First-principles data

Compound  Space group  Case  Method  Remark  Result
Ta2Ru  I4/mmm  (001) surface, 19.3 Å film  GGA-PBEsol  -  work function 4.31 eV
rhombohedral Mg<sub>5</sub>N<sub>8</sub>Ta<sub>3</sub>  R-3m  V<sub>Mg</sub><sup>×</sup> (site 2 of 3), 32-site supercell, all Δμ = 0 relative to the elemental phases  r2SCAN+D3(BJ)-ATM  -  defect formation energy 3.26 eV
trigonal NiPdSn<sub>2</sub>  P-3m1  -  GGA-PBEsol  -  volume 18.2 Å³/atom
tetragonal Al<sub>7</sub>RhRu<sub>6</sub>  P4/mmm  Ni<sub>Ru</sub> (site 3 of 3), 8.33% Ni-doped  GGA-PBEsol  -  density of states within about 0.4 eV of the Fermi level 0.613 states/eV per atom
trigonal C<sub>4</sub>Mo<sub>2</sub>SiTi  P3m1  -  DFT-LDA  doubtful: it includes the strain energy of another functional's geometry  energy of formation 0.24 eV/atom
orthorhombic Ba<sub>2</sub>PtSi (010) surface  Amm2  7.5 Å thick  SG4  -  calculated band gap 0.00 eV
Sc3GeTe2  Fddd  -  GGA-PBEsol  -  calculated band gap 0.00 eV
BaCa2Mg2In2  R-3m  -  AM05  doubtful: it includes the strain energy of another functional's geometry  energy of formation -0.30 eV/atom
orthorhombic Cd<sub>3</sub>Mg<sub>2</sub>Se<sub>2</sub>Te<sub>3</sub> (010) surface  Imm2  4.5 Å thick  DFT-LDA  doubtful: it includes the strain energy of another functional's geometry  surface energy 0.41 J/m2
trigonal HfPtS<sub>4</sub>  P-3m1  V<sub>Pt</sub><sup>×</sup>, 24 atoms per supercell  TASK  -  calculated widest gap near the Fermi level 0.796 eV; calculated gap between filled and empty levels 0.796 eV
orthorhombic CoTa  Cmcm  -  HSE  doubtful: it includes the strain energy of another functional's geometry  energy of formation 0.15 eV/atom
monoclinic Hf<sub>2</sub>O<sub>8</sub>TiZr  Pm  Zr<sub>Hf</sub><sup>×</sup> (site 2 of 2), 24-site supercell, all Δμ = 0 relative to the elemental phases  MACE-MPA-0+D3(BJ) (machine-learned potential)  -  defect formation energy 0.56 eV
RuZn₂Si  P6₃/mmc, #194  -  GGA-PBEsol  without LO-TO splitting  top optical phonon 433 cm-1
orthorhombic EuH<sub>2</sub> (010) surface  Pnma  3.6 Å thick  HSE  -  net moment 2.33 μB/atom
Ba6PtS5  C2/m  (010) surface, 20.1 Å film  HSE  -  calculated smallest direct gap 2.663 eV
tetragonal Ir<sub>4</sub>Mg<sub>3</sub>Zr  P4/mmm  V<sub>Zr</sub><sup>×</sup>, 32-site supercell, all Δμ = 0 relative to the elemental phases  OFR2  doubtful: it includes the strain energy of another functional's geometry  defect formation energy 6.36 eV
orthorhombic AuCu<sub>5</sub>La<sub>2</sub>  Amm2  -  r²SCAN  -  mean distance from Cu to its 12 nearest neighbours 2.956 Å
rhombohedral Mg<sub>3</sub>Rh<sub>4</sub>V (10-10) surface  R-3m  6.2 Å thick  rev-vdW-DF2  -  density of states within about 0.2 eV of the Fermi level 0.637 states/eV per atom
orthorhombic B<sub>3</sub>CsH<sub>8</sub>  Cmcm  Si<sub>B</sub> (5-fold site), substitution level 1/18  DFT-LDA  -  net spin moment of the cell 1 μB; largest spin moment on one atom 0.154 μB
trigonal F<sub>6</sub>NiSn<sub>2</sub>  P-3  -  GGA-PBEsol  -  elastic Debye temperature 239.5 K
CaRuCoSi2  I-4m2  (100) surface, 10.0 Å film  MS-B86bl  -  density of states within about 0.2 eV of the Fermi level 0.587 states/eV per atom
orthorhombic AgCu<sub>3</sub>  Imma  -  r²SCAN  -  density of states within about 0.2 eV of the Fermi level 0.272 states/eV per atom
Cu2ZnSiS3Se  Cm  (010) surface, 3.7 Å film  PET-MAD-S 1.6 (machine-learned potential)  -  surface energy 0.56 J/m2
Ti2InN  P63/mmc  Rh substituting for In, 1 in 8  AM05  -  density of states within about 0.4 eV of the Fermi level 0.523 states/eV per atom
zinc-blende BP  F-43m  Bi<sub>P</sub>, substitution level 1/27  SCAN+rVV10  -  substitution energy 4.40 eV
AsSe2  C2/m  -  HSE06+D3(BJ)  -  calculated widest gap near the Fermi level 1.113 eV; calculated gap between filled and empty levels 1.113 eV
tetragonal GeIn<sub>4</sub>S<sub>3</sub> (100) surface  I4/mmm  13.9 Å thick  BEEF-vdW  -  density of states within about 0.2 eV of the Fermi level 0.257 states/eV per atom
Ta4Mo3  I4/mmm  -  r²SCAN  -  density of states within about 0.4 eV of the Fermi level 0.867 states/eV per atom
TiMo5IrAg  Pmm2  neutral Ag vacancy, 32-atom cell  r2SCAN+SOC  -  density of states within about 0.4 eV of the Fermi level 0.910 states/eV per atom
Ta2WAl  P4/mmm  Ge substituting for Al, 1 in 8  r2SCAN+SOC  -  substitution energy 0.23 eV
monoclinic GeS<sub>12</sub>Sn<sub>4</sub>Zr  C2/m  -  vdW-DF  doubtful: it includes the strain energy of another functional's geometry  energy of formation -0.69 eV/atom
scheelite-type BaWO4  I41/a  Bi substituting for W, 1 in 4  r²SCAN  -  lattice constant a 5.712 Å; lattice constant c 12.54 Å; mean distance from the doped site to its 4 nearest neighbours 2.002 Å; change in volume per atom 1.260 %